At the binary-encounter-Bethe (BEB) theory on Hartree-Fock orbitals with an ωB97M-V threshold level, gaseous Ga(MeCp) (name: (methylcyclopentadienyl)gallium) (remark: not checked against measurements) shows an electron-impact TICS at 10 eV of 0.868 Å², an electron-impact TICS at 12 eV of 2.12 Å², an electron-impact TICS at 15 eV of 3.81 Å², an electron-impact TICS at 20 eV of 7.23 Å², an electron-impact TICS at 30 eV of 12.1 Å² and an electron-impact TICS at 50 eV of 16.1 Å².

According to DFT (r2SCAN), brittle cleavage parallel to the (110) crystallographic plane of titania (#136) (tetragonal rutile structure, split between adjacent oxygen planes spaced 0.71 Å apart) (remark: not checked against measurements; may depend on the slab's thickness) has a relaxed W_sep (1×1 cell, total for the two surfaces) of 1.572 J m⁻².

According to ωB97M-V//ωB97X-D3(BJ), gaseous FeH2(CO) (name: carbonyldihydridoiron) (remark: a ground state's spin is unsure) has a 2S+1 (ground state) of 5.

At the r2SCAN+rVV10 level, a t-ZrO2 (001) slab in vacuum (P42/nmc, 8 cation layers) (indices defined for lattice constants 3.6, 3.6, 5.2 Å, nothing adsorbed) (remark: not checked against measurements) shows a surface energy σ (mean of both faces) of 1.65 J m⁻², an energy above the bulk monoclinic (P21/c) polymorph of 393.8 meV per cation, an E_rel of the parent crystal (reference: bulk monoclinic P21/c) of 60.9 meV per cation and a magnitude of the vacuum-level step across the film of 0.00 eV.

At the DFT (LDA) level, perovskite LaScO3 ((001) film at -2% biaxial strain, space group P21/m) (remark: not checked against measurements) shows an E(strained) − E(stress-free) of 48.9 meV per formula unit and an average biaxial stress (+ tensile, − compressive) of -6.5 GPa.

At the r2SCAN-D4//PBE0-D3(BJ) level, the gas-phase reaction SeEt2 + NH3 → SeEt(NH2) + C2H6 (remark: not checked against measurements) shows a heat of reaction at 298 K (ΔH, negative if exothermic) of 37.1 kJ/mol.

At the CCSD(T)//ωB97X-D3(BJ) level, the gas-phase ion-pair formation e⁻ + GeH2(iBu) → GeH(iBu)⁺ + H⁻ + e⁻ (remark: not checked against measurements) shows a 0 K thermochemical limit for the reaction of 9.65 eV.

At the r2SCAN+rVV10 level, HfCl4 adsorbed on a full inhibitor layer of acetic acid (bound by AcOH + OH* → C2H3O2* + H2O; 5.6 per nm²), less one molecule per cell, on Cu2O(100) with 5.6 bridging OH/nm² (model of native copper oxide) (1.43 nm² surface unit cell) (remark: not checked against measurements; includes a rearrangement of the surface) shows an adsorption energy for molecular (undissociated) adsorption, negative if favorable of -1.87 eV.

According to B2GP-PLYP-D3(BJ)//ωB97X-D3(BJ), the gas-phase ion-pair formation e⁻ + HfF4(PH3) → HfF4⁻ + PH3⁺ + e⁻ (remark: not checked against measurements) has a 0 K thermochemical limit for the reaction of 9.78 eV.

At the ωB97X-D3(BJ) level, gaseous FeBr2(CO)4 (name: dibromotetracarbonyliron) shows a Hirshfeld charge q(Fe) of -0.03 e, a charge on each bromine atom by Hirshfeld partitioning of -0.23 e and a Hirshfeld fragment charge of each CO ligand of 0.12 e.

According to PBEsol on rescaled r2SCAN geometries, a freestanding 1.13-nm-thick (110)-oriented thin film of moly disilicide (#139) (5 atomic planes, ordered array of 5.6 N adatoms per nm² on the upper surface, at 300 K, current flow in the [1-1-1] direction) (remark: not checked against measurements) has a G_ball/W (ΔE_F = -0.2 eV) of 3.23 G₀/nm, a G_ball/W (ΔE_F = -0.1 eV) of 3.50 G₀/nm, a G_ball/W (ΔE_F = +0.1 eV) of 4.38 G₀/nm and a G_ball/W (ΔE_F = +0.2 eV) of 4.21 G₀/nm.

At the harmonic transition-state theory on RPBE//rev-vdW-DF2 level, MoF3* → MoF2* + F* on Mo(111) shows a decadic logarithm of the forward rate coefficient in s⁻¹ at 200 °C of 11.8, a decadic logarithm of the forward rate coefficient in s⁻¹ at 300 °C of 12.0, a decadic logarithm of the forward rate coefficient in s⁻¹ at 400 °C of 12.1 and a log10 of the reverse rate coefficient in s⁻¹ per surface site at 300 °C, for unit coverages of the reacting species of 10.6.